Calculated properties

When RuBr4F6 (P21/c, No. 14) is calculated with r²SCAN+rVV10, the mean atoms-in-molecules (AIM) charge on Ru is 2.52 e, the mean atoms-in-molecules (AIM) charge on Br is 0.23 e and the mean atoms-in-molecules (AIM) charge on F is -0.58 e. When Sr3Au2In (P4/mmm, No. 123) is calculated with DFT-r2SCAN, the DOS(EF) is 0.57 per eV per atom. We ran DFT-r2SCAN on MoPd3 (Pmmn) and found that its plasma frequency is 4.34 eV, its root-mean-square Fermi velocity is 4.02 ×10⁵ m/s, its resistivity–mean free path product (ρλ) is 11.1 ×10⁻¹⁶ Ω m², its lowest free-carrier plasma energy is 2.73 eV, its maximum plasma frequency is 6.31 eV and its ρλ product along the best axis is 5.13 ×10⁻¹⁶ Ω m². When Ba2BiAs (Cmcm, No. 63) is calculated with r²SCAN+rVV10, the real part of the dielectric constant at a wavelength of 633 nm is 12 and the ε2 at 633 nm is 5.6. When Fr3NbF8 (I-42m, No. 121) is calculated with DFT-r2SCAN, the ΔE_hull is 0.0 meV/atom, the calculated density is 6.21 g/cm³ and the E_form (SOC) is -3.239 eV per atom. We ran r²SCAN+rVV10 shifted to the HSE06 gap on LiTl2CuSe2 (Ibam, No. 72) and found that its calculated onset–gap separation (E_onset − E_gap) is 0.75 eV, its absorption threshold for vertical transitions at α = 10 μm⁻¹ is 1.99 eV, its α at 589 nm (direct transitions only) is 16 per μm and its η_max of an ideal 0.5 μm thick solar cell (direct transitions only) is 13.7 %. We ran r²SCAN+rVV10 on Ba2MgZrSe5 (Cmc21, No. 36) and found that its electron effective mass m* is 0.59 m₀. We ran DFT-r2SCAN on Ca2MgRh5B2 (P4/mbm, No. 127) and found that its real part of the dielectric constant at a wavelength of 633 nm is -1.5 and its ε2 at 633 nm is 14. When MgRu4Sn3 (I4/mmm) is calculated with DFT-r2SCAN, the reflectivity at 450 nm is 42 %, the reflectivity at 550 nm is 50 %, the reflectivity at 633 nm is 44 % and the reflectivity at 650 nm is 43 %. We ran DFT-HSE06 on strontium nitride hydride (R-3m, No. 166) and found that its calculated minimum direct band gap is 2.72 eV and its calculated band gap including spin-orbit coupling is 2.72 eV. When Na2Pb3USe6 (C2/m, No. 12) is calculated with r²SCAN+rVV10, the m*h (∥ [10−1]) is 1.2 m₀, the m*h (∥ [101]) is 1.7 m₀ and the hole effective mass along the b axis is 2.5 m₀. When Pd2Sn8Sb (P1, No. 1) is calculated with DFT-r2SCAN, the mean atoms-in-molecules (AIM) charge on Pd is -0.71 e, the mean atoms-in-molecules (AIM) charge on Sn is 0.22 e and the mean atoms-in-molecules (AIM) charge on Sb is -0.30 e.